Calculated properties

Q: What does PBEsol give for MnNi (No. 187) (remark: not the ground state; doubtful)?
A: The average DOS within approximately ±0.2 eV of the Fermi level is 1.512 states/eV per atom and the avg. Fermi velocity v$_{F}$ is 2.681 10⁵ m/s.

Q: What does r2SCAN give for A15 V$_{3}$Ga (+1.12% shear deformation between [110] and [001])?
A: The average DOS within approximately ±0.2 eV of the Fermi level is 1.698 states/eV per atom, the strain energy is 0.061 meV per atom and the shearing stress (τ) is 0.156 GPa.

Task: estimate the WC result for Ti$_{3}$C$_{2}$ (No. 160).
Answer: average DOS within approximately ±0.2 eV of the Fermi level 0.457 states/eV per atom

Task: estimate the PBE result for CsRb (P4/mmm).
Answer: average DOS within approximately ±0.2 eV of the Fermi level 1.029 states/eV per atom and avg. Fermi velocity v$_{F}$ 4.684 10⁵ m/s

Task: estimate the PBEsol result for YBaCuFeO$_{5}$ (No. 99).
Answer: average DOS within approximately ±0.2 eV of the Fermi level 0.249 states/eV per atom, spin polarisation in the vicinity of the Fermi level -10.70 % and max. atomic spin moment m$_{s}$ 3.464 μ_B

Task: estimate the r2SCAN result for ZrTi$_{3}$N$_{4}$ (No. 65) (+1.6% (001) biaxial strain, out-of-plane dimension fixed).
Answer: average DOS within approximately ±0.2 eV of the Fermi level 0.432 states/eV per atom, strain energy 10.38 meV per atom and ⟨σ$_{∥}$⟩ (tension positive) 10.11 GPa

Task: estimate the r2SCAN result for siderite (FeCO$_{3}$) (No. 167).
Answer: average DOS within approximately ±0.2 eV of the Fermi level 0.851 states/eV per atom, spin polarisation in the vicinity of the Fermi level -100 % and max. atomic spin moment m$_{s}$ 3.686 μ_B
Experiment gives FeCO3 (R-3c) an ordered moment of 5 μB (calcite type, for Fe, neutron diffraction).

Task: estimate the r2SCAN result for ZrTi$_{2}$VSi$_{4}$ (No. 47) (external pressure of 12 GPa).
Answer: average DOS within approximately ±0.2 eV of the Fermi level 0.517 states/eV per atom

Q: What does LAK give for TiNbO4 (Cmmm)?
A: The average DOS within approximately ±0.2 eV of the Fermi level is 0.561 states/eV per atom.

Task: estimate the rev-vdW-DF2 result for PtPdTe2S2 (Pm) (+1.6% biaxial strain in the (001) plane).
Answer: average DOS within approximately ±0.2 eV of the Fermi level 0.372 states/eV per atom, strain energy 3.423 meV per atom and ⟨σ$_{∥}$⟩ (tension positive) 1.672 GPa

Q: What does PBE give for LaAl$_{2}$N$_{3}$ (No. 164)?
A: The average DOS within approximately ±0.2 eV of the Fermi level is 0.227 states/eV per atom.

Q: What does PBEsol give for rock-salt TiN (No. 225)?
A: The average DOS within approximately ±0.2 eV of the Fermi level is 0.398 states/eV per atom, the avg. Fermi velocity v$_{F}$ is 7.440 10⁵ m/s, the shear modulus (VRH average) is 198.2 GPa, the Young's modulus (Voigt–Reuss–Hill average) is 487.0 GPa, the single-crystal elastic constant C11 is 635.1 GPa and the single-crystal elastic constant C12 is 130.9 GPa.
Experiment gives it a shear modulus of 192 GPa (cubic), a Young's modulus of 450 GPa (298 K), a C11 of 631 GPa (cubic) and a C12 of 171 GPa (cubic).